Task: estimate the HSE06 hybrid DFT result for interstitial H near the Al2O3/GaAs(001) interface, the GaAs being As-terminated (7.3 Å into the GaAs from interface 2, the lower As-terminated (001) face of GaAs against Al2O3, bonded to 1 As + 1 Ga at charge +1, bonded to 1 Ga at charge -1) (remark: one site in one model; its depth differs with its charge; this method missed its lab check).
Answer: (+1/-1) charge transition level above the VBM of GaAs 0.84 eV, E_c − E(+1/-1), GaAs 0.41 eV, +1/-1 CTL referenced to the VBM of amorphous Al2O3 4.53 eV and (+1/-1) charge transition level below the CBM of amorphous Al2O3 0.91 eV